Simulation summary

1. chalcopyrite CuAlSe2 in No. 122, Se self-interstitial (Se_{i}): DFT-HSE06 transition level above valence band (0/-2) 2.02 eV, transition level below conduction band (0/-2) 0.26 eV
2. BaYCuTe3 in No. 63, H interstitial (H_{i}): r2SCAN+rVV10 with HSE06 band edges transition level above valence band (+1/0) 0.66 eV, transition level below conduction band (+1/0) 0.50 eV, transition level above valence band (0/-1) 0.68 eV, transition level below conduction band (0/-1) 0.48 eV
3. zinc-blende InAs in F-43m, interstitial Zn: DD-RSH-CAM transition level above valence band (+2/+1) 0.46 eV, transition level below conduction band (+2/+1) 0.01 eV, transition level above valence band (+1/0) 0.47 eV, transition level below conduction band (+1/0) 0.00 eV
4. delafossite CuScO2 in No. 166, Zr replacing Sc (Zr_{Sc}): DFT-HSE06 transition level above valence band (+1/-1) 2.88 eV, transition level below conduction band (+1/-1) 0.72 eV
5. Mg2SnSiP4 in No. 82, Mg-site vacancy (V_{Mg}), site 2c at 0 0.5 0.25: DD-RSH-CAM (remark: further charges may be stable) transition level above valence band (-1/-2) 1.19 eV, transition level below conduction band (-1/-2) 1.31 eV
6. Sr3Al3Ge2SbO14 in P321, O vacancy, site 2d at 1/3 2/3 0.82: r2SCAN with HSE06 band edges (remark: further charges may be stable) transition level above valence band (+2/0) 2.21 eV, transition level below conduction band (+2/0) 3.26 eV
7. Zn3TeS2 in No. 9, S antisite on the Zn site (S_{Zn}), site 4a at 0.04 0.4 0.03: DFT-HSE06 transition level above valence band (+1/0) 0.47 eV, transition level below conduction band (+1/0) 2.11 eV, transition level above valence band (0/-1) 1.41 eV, transition level below conduction band (0/-1) 1.17 eV, transition level above valence band (-1/-2) 1.56 eV, transition level below conduction band (-1/-2) 1.02 eV
8. Y3AlO6 in No. 36, Al antisite on the Y site (Al_{Y}), site 8b at 0.19 0.39 0.04: r2SCAN with HSE06 band edges (remark: further charges may be stable) transition level above valence band (+2/0) 0.94 eV, transition level below conduction band (+2/0) 5.14 eV, transition level above valence band (0/-2) 5.44 eV, transition level below conduction band (0/-2) 0.63 eV
9. CsOH·2H2O in Pca21, K on Cs's site, site 4a at 0.15 0.4 0.39: r2SCAN with HSE06 band edges transition level above valence band (+1/0) 1.82 eV, transition level below conduction band (+1/0) 4.61 eV
10. Sb2Te3 in C2/m, I on Te's site, site 4i at 0.43 0 0.14: DFT-HSE06 transition level above valence band (+1/0) 0.52 eV, transition level below conduction band (+1/0) 0.00 eV
11. Ba2OTe in No. 129, N replacing O (N_{O}): r2SCAN+rVV10 with HSE06 band edges transition level above valence band (+2/+1) 0.56 eV, transition level below conduction band (+2/+1) 2.04 eV, transition level above valence band (+1/0) 0.57 eV, transition level below conduction band (+1/0) 2.03 eV, transition level above valence band (0/-1) 1.83 eV, transition level below conduction band (0/-1) 0.77 eV
12. BeSiAsP in No. 9, O replacing As (O_{As}): DFT-HSE06 (remark: further charges may be stable) transition level above valence band (+1/-1) 1.29 eV, transition level below conduction band (+1/-1) 0.42 eV
13. Cu2BeSnS4 in No. 121, Be-site vacancy (V_{Be}): r2SCAN with HSE06 band edges (remark: further charges may be stable) transition level above valence band (-1/-2) 1.01 eV, transition level below conduction band (-1/-2) 0.14 eV
14. 4H-SiC in No. 186, pair made of a C-site vacancy and B replacing Si (V_{C}–B_{Si}): DFT-HSE06 transition level above valence band (+1/0) 2.15 eV, transition level below conduction band (+1/0) 0.99 eV, transition level above valence band (0/-1) 2.66 eV, transition level below conduction band (0/-1) 0.48 eV
15. Ho2Si4CN6 in No. 14, C-site vacancy (V_{C}): DFT-HSE06 (remark: further charges may be stable; 4f levels left out) transition level above valence band (-1/-2) 3.46 eV, transition level below conduction band (-1/-2) 0.97 eV, transition level above valence band (-2/-4) 4.36 eV, transition level below conduction band (-2/-4) 0.07 eV
16. schafarzikite-type ZnSb2O4, Zn self-interstitial (Zn_{i}): r2SCAN with HSE06 band edges (remark: further charges may be stable) transition level above valence band (+2/0) 2.02 eV, transition level below conduction band (+2/0) 1.60 eV
17. NaVO2F2 in No. 4, S replacing F (S_{F}), site 2a at 0.36 0.5 0.24: r2SCAN with HSE06 band edges (remark: further charges may be stable) transition level above valence band (+3/+2) 2.08 eV, transition level below conduction band (+3/+2) 1.78 eV, transition level above valence band (+2/+1) 2.33 eV, transition level below conduction band (+2/+1) 1.53 eV
18. SrMg2N2 in No. 164, Li replacing Sr (Li_{Sr}): DD-RSH-CAM (remark: further charges may be stable) transition level above valence band (0/-1) 0.69 eV, transition level below conduction band (0/-1) 2.64 eV
19. CaGe4O9 in C2, interstitial Ge: DD-RSH-CAM transition level above valence band (+4/+2) 3.00 eV, transition level below conduction band (+4/+2) 4.14 eV, transition level above valence band (+2/+1) 5.41 eV, transition level below conduction band (+2/+1) 1.74 eV
20. AgCuCdSiTe4 in No. 82, Mg replacing Cu (Mg_{Cu}): DFT-HSE06 transition level above valence band (+1/0) 1.15 eV, transition level below conduction band (+1/0) 0.01 eV
21. Mg4TeSe3 in R3m, Mg vacancy, site 3a at 0 0 0: DFT-HSE06 (remark: further charges may be stable) transition level above valence band (-1/-2) 1.56 eV, transition level below conduction band (-1/-2) 0.90 eV
22. Ba3CdTa2O9 in No. 164, O-site vacancy (V_{O}), site 6i at 0.18 0.82 0.69: r2SCAN with HSE06 band edges (remark: further charges may be stable) transition level above valence band (+2/0) 3.40 eV, transition level below conduction band (+2/0) 1.70 eV
23. α-quartz SiO2, pair made of N replacing O and B replacing Si (N_{O}–B_{Si}): DFT-r2SCAN (remark: B_Si–N_O(+3) may not be converged; B_Si–N_O(+2) has rearranged away from the named sites; the host may rearrange around B_Si–N_O(+2); the host may rearrange around B_Si–N_O(+3)) transition level above valence band (+3/+2) -0.69 eV
24. zinc-blende InP in F-43m, S on P's site next to a vacancy of P: DFT-r2SCAN (remark: at or just beyond a band edge in HSE06) transition level above valence band (+4/+2) -0.39 eV